Simulation summary

Calculations on a free-standing (001) film of 6 cation layers cut from monoclinic (P21/c) ZrO2 (2×1 cell, bare, doped with 1 Hf for Zr per 54 Å² cell, dopants in the middle layers) with one-shot HSE06 on r2SCAN+rVV10 orbitals and geometries (remark: not checked against measurements; the k-mesh can miss a band edge) yield an ionisation energy (mean of both faces) of 8.86 eV, an electron affinity (mean of both faces) of 3.34 eV and a calculated band gap (counting any surface states) of 5.52 eV. With r2SCAN+rVV10, we obtain for a free-standing (111) film of 6 cation layers cut from monoclinic (P21/c) Hf0.5Zr0.5O2 (Hf and Zr in alternate planes, bare, doped with 2 La for Hf and 1 O vacancy per 49 Å² cell, dopants in the second cation layer) (remark: not checked against measurements; the k-mesh can miss a band edge) an ionisation energy (face near the dopants) of 6.43 eV, an ionisation energy (far face) of 7.17 eV, an electron affinity (face near the dopants) of 2.47 eV, an electron affinity (far face) of 3.21 eV and a calculated band gap (counting any surface states) of 3.96 eV. Calculations on a substrate-free HfO₂ film with a thickness of 6 cation layers, cut parallel to the (111) plane of the polar Pca21 crystal (polar axis c, 1×2 cell, with 2 × (OH⁻ added on the positive face and H⁺ added on the negative face), doped with 2 Y for Hf and 1 O vacancy per 90 Å² cell, dopants in the middle layers) with one-shot HSE06 on r2SCAN+rVV10 orbitals and geometries (remark: not checked against measurements; sensitive to the arrangement of H; the k-mesh can miss a band edge) yield an ionisation energy (polarization's positive face) of 6.90 eV, an ionisation energy (polarization's negative face) of 6.96 eV, an electron affinity (polarization's positive face) of 1.44 eV, an electron affinity (polarization's negative face) of 1.50 eV and a calculated band gap (counting any surface states) of 5.46 eV. Calculations on a free-standing (110) film of 6 cation layers cut from rutile (P42/mnm) SnO2 (2×1 cell, bare, doped with 1 Ge for Sn per 43 Å² cell, dopants in the outermost cation layer) with r2SCAN+rVV10 (remark: not checked against measurements; the k-mesh can miss a band edge) yield an ionisation energy (face near the dopants) of 7.76 eV, an ionisation energy (far face) of 7.54 eV, an electron affinity (face near the dopants) of 6.75 eV, an electron affinity (far face) of 6.53 eV and a calculated band gap (counting any surface states) of 1.01 eV. With one-shot HSE06 on r2SCAN+rVV10 orbitals and geometries, we obtain for a free-standing θ-Al₂O₃(001) slab (C2/m) with 6 cation layers (indexed on a 11.8 × 2.9 × 5.6 Å cell, at -2% biaxial strain, bare) (remark: not checked against measurements; the k-mesh can miss a band edge) an ionisation energy (mean of both faces) of 9.60 eV and an electron affinity (mean of both faces) of 4.55 eV. Calculations on a substrate-free HfO₂ film with a thickness of 2 cation layers, cut parallel to the (010) plane of the polar Pca21 crystal (polar axis c, with 2 × (O replaced by 2 F) on each face per 26 Å² cell) with HSE06 on r2SCAN+rVV10 geometries (remark: not checked against measurements; it may have no barrier to the lower form; only metastable; the k-mesh can miss a band edge) yield an ionisation energy (mean of both faces) of 11.45 eV, an electron affinity (mean of both faces) of 4.04 eV and a calculated band gap (counting any surface states) of 7.41 eV. With r2SCAN+rVV10, we obtain for a substrate-free ZrO₂ film with a thickness of 6 cation layers, cut parallel to the (111) plane of the polar Pca21 crystal (polar axis c, with 1 × (OH⁻ added on the positive face and H⁺ added on the negative face) per 46 Å² cell) (remark: not checked against measurements; sensitive to the arrangement of H; the k-mesh can miss a band edge) an ionisation energy (polarization's positive face) of 6.54 eV, an ionisation energy (polarization's negative face) of 6.09 eV, an electron affinity (polarization's positive face) of 2.46 eV, an electron affinity (polarization's negative face) of 2.02 eV and a calculated band gap (counting any surface states) of 4.08 eV. With one-shot HSE06 on r2SCAN+rVV10 orbitals and geometries, we obtain for a substrate-free HfO₂ film with a thickness of 6 cation layers, cut parallel to the (010) plane of the polar Pca21 crystal (polar axis c, 2×1 cell, bare, doped with 1 Si for Hf per 53 Å² cell, dopants in the second cation layer at the face with the higher vacuum level before doping) (remark: not checked against measurements; the k-mesh can miss a band edge) an ionisation energy (face with the higher vacuum level before doping) of 8.64 eV, an ionisation energy (face with the lower vacuum level before doping) of 8.88 eV, an electron affinity (face with the higher vacuum level before doping) of 3.16 eV, an electron affinity (face with the lower vacuum level before doping) of 3.40 eV and a calculated band gap (counting any surface states) of 5.48 eV. Calculations on a (110)-cut slab of B1-ZnO (Fm-3m) with 10 cationic layers and vacuum on both sides (2×2 cell, with 5 H2O taken up on each face per 51 Å² cell) with r2SCAN+rVV10 (remark: not checked against measurements; some molecules are loosely bound and turn easily; sensitive to the arrangement of H; the k-mesh can miss a band edge) yield an ionisation energy (mean of both faces) of 5.34 eV, an electron affinity (mean of both faces) of 3.37 eV and a calculated band gap (counting any surface states) of 1.98 eV. With one-shot HSE06 on r2SCAN+rVV10 orbitals and geometries, we obtain for an unsupported (001) nanosheet of 4 cation layers taken from the Pbcn polymorph of SnO₂ (isostructural with α-PbO₂) (indexed on a 4.7 × 5.7 × 5.2 Å cell, bare) (remark: this method missed its lab check; it may have no barrier to the lower form; only metastable; the k-mesh can miss a band edge) an ionisation energy (from the bulk band edge, mean of both faces) of 9.32 eV. With one-shot HSE06 on r2SCAN+rVV10 orbitals and geometries, we obtain for a freestanding (0001)-oriented film of wurtzite AlN (P63mc, 7 cation layers thick) (2×2 cell, with 3 × (OH⁻ added on the positive face and H⁺ added on the negative face), doped with 1 La for Al per 33 Å² cell, dopants in the outermost cation layer at the polarization's negative face) (remark: not checked against measurements; includes a lasting rearrangement of the host; sensitive to the arrangement of H; the k-mesh can miss a band edge) an ionisation energy (polarization's positive face) of 6.02 eV, an ionisation energy (polarization's negative face) of 2.16 eV, an electron affinity (polarization's positive face) of 4.78 eV, an electron affinity (polarization's negative face) of 0.92 eV and a calculated band gap (counting any surface states) of 1.24 eV. With one-shot HSE06 on r2SCAN+rVV10 orbitals and geometries, we obtain for a substrate-free HfO₂ film with a thickness of 6 cation layers, cut parallel to the (100) plane of the polar Pca21 crystal (polar axis c, 1×2 cell, bare, doped with 1 Ce for Hf per 51 Å² cell, dopants in the second cation layer) (remark: not checked against measurements; the k-mesh can miss a band edge) an ionisation energy (face near the dopants) of 8.33 eV, an ionisation energy (far face) of 8.44 eV, an electron affinity (face near the dopants) of 3.75 eV, an electron affinity (far face) of 3.86 eV and a calculated band gap (counting any surface states) of 4.58 eV. With r2SCAN+rVV10, we obtain for a P-3m1 hexagonal La₂O₃ (0001) film, free-standing, 6 cation layers (indexed on a 3.9 × 3.9 × 6.1 Å cell, 2×2 cell, bare, doped with 1 Lu for La per 53 Å² cell, dopants in the outermost cation layer) (remark: not checked against measurements; the k-mesh can miss a band edge; 4f levels left out) an ionisation energy (face near the dopants) of 5.44 eV, an ionisation energy (far face) of 5.63 eV, an electron affinity (face near the dopants) of 1.28 eV, an electron affinity (far face) of 1.47 eV and a calculated band gap (counting any surface states) of 4.16 eV. Calculations on an unsupported (001) nanosheet comprising 6 cationic layers of m-Hf₀.₅Zr₀.₅O₂ (P21/c) (Hf and Zr in alternate planes, 2×1 cell, bare, doped with 1 Be for Hf and 1 O vacancy per 53 Å² cell, dopants in the outermost cation layer at the face with the lower vacuum level before doping) with r2SCAN+rVV10 (remark: not checked against measurements; the k-mesh can miss a band edge) yield an ionisation energy (face with the higher vacuum level before doping) of 7.73 eV, an ionisation energy (face with the lower vacuum level before doping) of 7.02 eV, an electron affinity (face with the higher vacuum level before doping) of 3.73 eV, an electron affinity (face with the lower vacuum level before doping) of 3.03 eV and a calculated band gap (counting any surface states) of 4.00 eV. With r2SCAN+rVV10, we obtain for an unsupported (001) nanosheet comprising 6 cationic layers of m-HfO₂ (P21/c) (2×1 cell, bare, doped with 2 Sc for Hf and 1 O vacancy per 53 Å² cell, dopants in the second cation layer) (remark: not checked against measurements; the k-mesh can miss a band edge) an ionisation energy (face near the dopants) of 6.98 eV, an ionisation energy (far face) of 7.40 eV, an electron affinity (face near the dopants) of 3.37 eV, an electron affinity (far face) of 3.79 eV and a calculated band gap (counting any surface states) of 3.61 eV. Calculations on an unsupported (100) film of bct (P42/mnm) AlN, 6 cation layers thick (indexed on a 5.3 × 5.3 × 3.1 Å cell, 2×1 cell, with 2 HF taken up on each face per 33 Å² cell) with r2SCAN+rVV10 (remark: not checked against measurements; sensitive to the arrangement of H; the k-mesh can miss a band edge) yield an ionisation energy (mean of both faces) of 8.68 eV, an electron affinity (mean of both faces) of 3.92 eV and a calculated band gap (counting any surface states) of 4.76 eV.